DFT results

| crystal | space group | functional | volume [Å³ per atom] |
|---|---|---|---|
| MgTiCuGa | Pmmm | PET-OMat-S (machine-learned potential) | 16 |
| In8P7Sb | P-4m2 | HISS+SOC | 26 |